| formula | case | method | remark | highest temperature of the ALD window (scanned from 50 to 400 °C) [°C] |
|---|---|---|---|---|
| thermal ALD of NiSi$_2$ on its own Si-terminated (111) surface, Ni(EtCp)2 then Si$_2$H$_6$ | doses: 10 Pa for 2 s then 100 Pa for 10 s, with 5 s purges | a mean-field microkinetic model on optB88-vdW//rev-vdW-DF2 (worse than guessing on published processes) | this model missed its lab check; growth from the precursor alone may be false; the model has no sink for the precursor's carbon, so any that stays limits growth; no sign that the precursor is stable; saturation is unsure, as dense layers rebuild the surface; a dose's limit may be the assumed depth at some temperatures | 150 |
| PtF$_6$/CH$_3$OH thermal ALD process for Pt on Pt(111) | doses: 10 Pa for 2 s then 100 Pa for 10 s, with 5 s purges | a mean-field microkinetic model on rev-vdW-DF2 (worse than guessing on published processes) | this model missed its lab check; depends on steps whose barriers are unknown; the precursor may go on decomposing, so the real window may end far lower; the film may be impure; by-products leave only because the model's crowding weakens their binding | 125 |
| [Cu(Me-amd)]2/B$_2$H$_6$ thermal ALD of Cu on Cu(111) | doses: 10 Pa for 2 s then 100 Pa for 10 s, with 5 s purges, Me-amd: N,N'-dimethylacetamidinate | a mean-field microkinetic model on r2SCAN+rVV10//rev-vdW-DF2 (worse than guessing on published processes) | this model missed its lab check; the precursor already loosens a ligand as it lands; the model has no sink for the precursor's carbon, so any that stays limits growth; no sign that the precursor is stable | 50 |
| thermal ALD of Rh on Rh(100) from Rh(hfac)(CO)2, then H2O | doses: 10 Pa for 2 s then 100 Pa for 10 s, with 5 s purges, hfac: hexafluoroacetylacetonate | a mean-field microkinetic model on RPBE//rev-vdW-DF2 (worse than guessing on published processes) | this model missed its lab check; the model has no sink for the precursor's carbon, so any that stays limits growth; no sign that the precursor is stable; saturation is unsure, as dense layers rebuild the surface | 400 |